Computed values

Pt adatom on Pt(100)
functional: r2SCAN+rVV10
remark: this method missed its lab check on metal adatoms
E_ads (vs. isolated atom, negative = bound): -5.716 eV

aqueous cleavage of the Si-N bond of Si(NHSiH3)2F-NHSiH3 (a cluster model of silicon nitride) by HO2⁻ (keeping its O-O bond), 3 additional explicit H₂O, etchant at 1 mol L⁻¹, associative reaction path
functional: LC-ωPBE-D3(BJ)/SMD//B3LYP-D4
remark: this method missed its lab check
ΔG of the reactant complex vs. separated reactants (25 °C): 22.3 kJ mol⁻¹
ΔG of TS1 for Si-O bond formation at 25 °C with respect to the separate reactants: 37.1 kJ mol⁻¹
G_rel of the 1st intermediate (adduct, T = 25 °C, referenced to separated reactants): -9.0 kJ mol⁻¹
free energy of intermediate 2 (an adduct) with respect to the isolated reactants at 25 °C: 25.3 kJ mol⁻¹
G(TS3, Si-N breaking) − ΣG(isolated reactants) at 25 °C: 31.4 kJ mol⁻¹
relative free energy of the product complex (PC) at 25 °C, with the sum of the isolated reactants set to zero: -28.1 kJ mol⁻¹

loss of one H atom from adsorbed CH3CH2O to the W(110) surface, leaving CH3CHO* and H*
functional: r2SCAN+rVV10//rev-vdW-DF2
remark: the same calculation in rev-vdW-DF2 missed its lab check
ETS − EIS, with the adsorbed reactant as initial state: 0.80 eV

ZrO2 (polar orthorhombic Pca2₁) doped with Sr on 3.12% of the cation sublattice and charge-balanced by vacancies on 1.56% of O sites, polar-phase (111) in-plane lattice, ε∥ = +1%, this phase in its lowest-energy epitaxial orientation, single quasirandom Zr31SrO63 supercell
functional: r2SCAN+rVV10
cell volume divided by the number of cation sites: 34.54 Å3
average in-plane stress (positive = tensile, negative = compressive): 3.2 GPa

unsupported (110) nanosheet comprising 8 cationic layers of orthorhombic Pca21-Hf0.5Zr0.5O2, [001] polar axis, Hf and Zr on alternating atomic planes, HF adsorbed on both surfaces at 3 per 37 Å² each
functional: r2SCAN+rVV10
remark: not checked against measurements
polar displacement in the middle of the film as a fraction of the bulk value, along the bulk displacement direction: 93 %
in-plane polar displacement of cations relative to anions at the film centre (magnitude): 0.270 Å
magnitude of the cation off-centring relative to the anions, perpendicular to the surface, at the centre of the film: 0.000 Å

OH-terminated α-cristobalite SiO2(101), 4.9 single SiOH/nm², reaction O-MoCl4* + BEt3 → O-MoEtCl3* + BEt2Cl (ligand swap with a co-reactant; following O-H* + MoCl5 → O-MoCl4* + HCl; the grafted Mo is bonded to one O of the surface), 1.63 nm² supercell
functional: r2SCAN+rVV10
Bader atomic charge Q(Mo) of the reacting atom in the transition-state structure: 2.16 e
Bader atomic charge Q(Cl) of the reacting atom in the transition-state structure: -0.62 e
Bader atomic charge Q(B) of the reacting atom in the transition-state structure: 1.90 e
Bader atomic charge Q(C) of the reacting atom in the transition-state structure: -0.34 e

gaseous CH3CH2C(O)CHCHCCH, 10 Pa in 100 Pa of N2
functional: unimolecular rate theory on r2SCAN-D4//PBE0-D3(BJ)
remark: the same calculation in ωB97M-V missed its lab check on main-group rates; faster routes may be missing
upper-limit log10 k_tot (k_tot in s⁻¹), single-step unimolecular dissociation, all channels, 100 °C: -17.9
upper-limit log10 k_tot (k_tot in s⁻¹), single-step unimolecular dissociation, all channels, 200 °C: -9.7
upper-limit log10 k_tot (k_tot in s⁻¹), single-step unimolecular dissociation, all channels, 300 °C: -4.4
upper-limit log10 k_tot (k_tot in s⁻¹), single-step unimolecular dissociation, all channels, 400 °C: -0.7
temperature where the upper bound to the summed rate of one-step unimolecular decomposition pathways equals 0.01 s⁻¹: 360 °C

the gas-phase dissociation SiF3(acac) → SiF3 + acac, acac: acetylacetonato
functional: ωB97M-V//ωB97X-D3(BJ)
remark: not checked against measurements
D_0: 4.83 eV

loss of one H atom from adsorbed CH3C(CH3)OH to the Ni(111) surface, leaving CH3C(CH3)O* and H*
functional: harmonic transition-state theory on RPBE//rev-vdW-DF2
log10(k1/s⁻¹), forward step, T = 200 °C: 7.4
log10(k1/s⁻¹), forward step, T = 300 °C: 8.4
log10(k1/s⁻¹), forward step, T = 400 °C: 9.1
log10 of the reverse rate coefficient in s⁻¹ per surface site at 300 °C, for unit coverages of the reacting species: 4.0

the gas-phase addition RuOF4 + NH3 → Ru(NH2)(OH)F4
functional: r2SCAN-D4//ωB97X-D3(BJ)
remark: not checked against measurements; spin-contaminated
activation enthalpy ΔH‡ at 298 K for the triplet pathway from isolated reactants: 67.6 kJ mol⁻¹

W substituting for one Si atom at a depth of 1.5 Å in Si-terminated IrSi(011), indices refer to a cell with b < a < c
functional: rev-vdW-DF2
remark: a whole plane shifted sideways, so it may depend on the slab's size
height of the tungsten atom over the uppermost atoms of the pristine surface: -1.58 Å
off-centre displacement of the tungsten atom: 0.43 Å
shortest W–Ir distance: 2.46 Å
shortest W–Si distance: 2.73 Å
Bader charge on W: 1.15 e
Δr_max (host atoms): 0.49 Å

adsorbate-free Si(001)-2×1 with SB steps in the rebonded configuration, reaction BH3(g) → BH2* + H* (dissociative adsorption) at two neighbouring rebonded atoms at a step's foot (bare Si and bare Si), 4.73 nm² supercell
functional: HSE06-D3(BJ)//r2SCAN+rVV10
remark: not checked against measurements; a structure isn't fully relaxed; the steps were kept buckled, though a level form with spins is lower in some methods
reaction energy relative to the separated reactants: -2.30 eV

Ga(CH3)3 + CH3OH → Ga(CH3O)(CH3)2 + CH4 (gas-phase protonolysis)
functional: ωB97M-V//ωB97X-D3(BJ)
ΔHr(T = 298 K): -87.9 kJ mol⁻¹
reaction Gibbs energy ΔrG at 100 °C and 1 bar: -80.0 kJ mol⁻¹
reaction Gibbs energy ΔrG at 200 °C and 1 bar: -77.9 kJ mol⁻¹
reaction Gibbs energy ΔrG at 300 °C and 1 bar: -75.6 kJ mol⁻¹
reaction Gibbs energy ΔrG at 400 °C and 1 bar: -73.3 kJ mol⁻¹

beta-trisilicon tetranitride [#176], Se atom occupying a N lattice site (Se_N), 2c position of the N sublattice (on the triad axis), defect charge +1, 1E20 defects/cm3, 300 K, relaxation-time approx., free-carrier scattering not included
functional: HSE06 (partly with r2SCAN force constants) + T-matrix and Boltzmann transport
remark: the same calculation in r2SCAN missed its lab check on dopants that give free carriers; the defect's scattering is probably a little low; this method makes the pure crystal's conductivity far too high
frequency below which phonons carry 50% of the heat: 4.2 THz
mean free path below which phonons carry 50% of the heat: 110 nm

bare TiSi2 (001) substrate (C54 phase), C atom (bonded to 3 H and Si; one of 4 alike) of intact adsorbed SiMe3(NHSiMe3), adsorbed at an areal density of 0.64/nm²
functional: RPBE ΔSCF on r2SCAN+rVV10 geometries
remark: its lab check passed, but had no case like this; the thin slab distorts; the surface is metastable, as it has a lower form; a bond of the surface opens; the hole is probably overscreened in this small cell
C 1s binding energy (referenced to the Fermi level, calibrated to one measured line): 284.98 eV

the aqueous cleavage of the Si-Si bond of SiH2(OH)-SiH(SiH3)2 (a cluster model of silicon) by OH⁻, 3 further explicit waters, etchant at 1 mol/L, direct path with no adduct
functional: ωB97M-V/SMD//B3LYP-D4
remark: this method missed its lab check
ΔG of the reactant complex vs. separated reactants (25 °C): -16.2 kJ mol⁻¹
ΔG(TS1) vs. separated reactants (Si-O forms, Si-Si breaks, H transfer, 25 °C): 54.8 kJ mol⁻¹
ΔG of the intermediate vs. separated reactants (bond broken, new group bound to the center, 25 °C): -35.6 kJ mol⁻¹
relative free energy of the second transition structure (H transfer) at 25 °C, with the sum of the isolated reactants set to zero: -20.8 kJ mol⁻¹
relative free energy of the product complex (PC) at 25 °C, with the sum of the isolated reactants set to zero: -99.2 kJ mol⁻¹

pristine Ag(111), ordered monolayer of the carboxylic acid C9H18O2 (R-COOH → RCOO* + ½ H2, R = octyl), coverage 4.63 molecules nm⁻², 1 per surface cell
functional: optB88-vdW on rev-vdW-DF2 geometries
remark: not checked against measurements; noisy by about 0.05 eV
work function of the bare surface: 4.80 eV

amorphous phase of HfAl2O5, reaction Al-O + H2O → Al-OH + H-O of one molecule with one Al-O bond, for one 1.71 Å Al–O bond chosen for a low-energy transition state, attacked Al bonded to 4 O, leaving O bonded to 2 Al and 1 Hf at 123° and 128° to that bond
functional: r2SCAN+rVV10
remark: a learned potential made the glass
theoretical band gap Eg at Γ of the pristine host (no molecule present): 4.72 eV
theoretical cell bandgap at the Γ point with the molecule adjacent, prior to reaction: 4.81 eV

V_O defect in the interface region of a-HfO2 on a-InGaZnO4, 6.7 Å into the amorphous InGaZnO4 from interface 2, total charge +1, reaction: H in the O vacancy → the vacancy + H on a nearby anion
functional: DFT-r2SCAN
remark: one path at one site in one model; not checked against measurements
ΔE‡ (forward): 1.48 eV
reverse energy barrier: 0.84 eV
reaction energy (negative = exothermic): 0.64 eV

clean bixbyite Sc2O3(111), reaction Sc(acac)3* + 3 H* (on O) → Sc vacancy holding 3 H + Sc(acac)3(g) at a top Sc atom (originally bonded to 5 O), 1.67 nm² supercell
functional: ωB97M-V//r2SCAN+rVV10
remark: not checked against measurements; a state may be metastable; the last uptake includes an O atom's return to its site
energy required for desorption of the etch product: 3.74 eV

Hf0.5Zr0.5O2 (polar orthorhombic Pca2₁) doped with Lu on 6.25% of the cation sublattice and charge-balanced by vacancies on 1.56% of O sites, zero pressure, one Hf15Zr15Lu2O63 SQS
functional: DFT-HSE06
εr^S (static, mean): 22.4
clamped static relative permittivity along a (long axis): 19.4
constant-strain static dielectric constant, b-axis component: 23.7
ε33^S (static, polar axis c): 24.1

hexagonal zinc monoxide [#186], WZ, (11-20)[0001] shear loading, other σij = 0
functional: DFT-r2SCAN
remark: past the first instability in r2SCAN
normal strain εn across the shear plane at γ = 28%: -6.2 %
normal strain εn across the shear plane at γ = 29.4%: -7.2 %
normal strain εn across the shear plane at γ = 31.5%: -9.0 %
normal strain εn across the shear plane at γ = 35%: -16.0 %

amorphous InGaZnO4, O atom (bonded to 1 In, 1 Ga and 1 Zn; 3.02 Å from the defect) at interstitial H (charge +1; as a hydroxyl; nearest metals Ga at 2.5 Å, In at 2.6 Å, In at 2.8 Å, Zn at 2.8 Å and Ga at 2.8 Å)
functional: HSE06 on r2SCAN geometries
remark: such values missed their lab check; a learned potential made the glass
C_Q (e²qQ/h) of ¹⁷O: 4.51 MHz

hydrogen interstitial (H_i) in a-In-Ga-Zn-O with In:Ga:Zn = 2:1:2, q = -1, d(H–Ga) = 1.60 Å, 2.12 Å, d_min(H···O) = 2.48 Å
functional: DFT-r2SCAN
remark: a learned potential made the glass; this method's wavenumbers just missed their lab check
maximum harmonic vibrational wavenumber of H: 1760 cm-1
Bader charge of H: -0.44 e

reaction Ni(CH2CHCH)(Cp)* → Ni(Cp)* + CH2CHCH* on Ni/Si-terminated NiSi(111)
functional: optB88-vdW//rev-vdW-DF2
remark: this method puts whole depositions too far uphill
energy change of the surface reaction, each species adsorbed on its own: -0.64 eV

the gas-phase reaction YCp2Et → YCp2 + Et
functional: r2SCAN-D4//PBE0-D3(BJ)
remark: not checked against measurements
bond strength as the dissociation enthalpy at T = 298 K: 258.7 kJ mol⁻¹

wurtzite GaN containing 8.33 at.% boron relative to total cations, (0001) film, -2% epitaxial strain, one Ga44B4N48 SQS supercell, single-domain state
functional: DFT (LDA)
remark: the same calculation in r2SCAN+rVV10 missed its lab check
effective thin-film piezoelectric coefficient d33,f (substrate-clamped, along the surface normal): 0.89 pm/V

CuAu-I ordered InGaAs2, C atom occupying an As lattice site (C_As), In and Ga in alternate (001) planes (the real alloy is mostly random), charge -1, C2v symmetry, local vibrational mode: the 3rd highest of 3
functional: DFT-r2SCAN
harmonic isotope shift ν(¹³C) − ν(¹²C) for substitution of the defect C atom: -19.3 cm-1

elementary step SiBr3Cl* + * → SiBr2Cl* + Br* on tetragonal WSi2(112) with Si termination
functional: rev-vdW-DF2
Si-Br bond length in the transition state (breaking bond): 2.29 Å
absolute value of the transition-state imaginary frequency, frozen slab: 77 cm-1
net Bader charge of the adsorbate at the transition state: -0.26 e
zero-point energy correction to the forward activation energy: -0.02 eV

Li (single atom) / free-standing pristine 1L 1H-WSe2, initial adsorption site, periodic layer of 81 atoms per supercell
functional: HSE06+rVV10 on r2SCAN+rVV10 geometries
remark: the spin state depends on the k-mesh
HOMO level, with the atom-side vacuum level as zero: -3.40 eV
LUMO energy relative to the vacuum level on the atom's side: -3.12 eV

non-crystalline Al2O3 with 7.2 surface OH groups per square nanometer, reaction SiMe3(NEt2) → SiMe3* + NEt2* (SiMe3(NEt2) = (diethylamino)trimethylsilane), surface cell area 1.11 nm²
functional: ωB97M-V//r2SCAN+rVV10
remark: not checked against measurements; one patch of a glass that a learned potential made; the slab has a lower form
reaction energy from the separated reactants to the adsorbed products, with the surface annealed: -1.00 eV

amorphous In-Ga-Zn oxide (In:Ga:Zn = 1:1:2), Ga atom (bonded to 4 O at 1.81 to 1.88 Å), defect-free, quenched sample 3
functional: r2SCAN with semicore states
remark: such values missed their lab check; a learned potential made the glass
NQCC C_Q for Ga-71: 17.7 MHz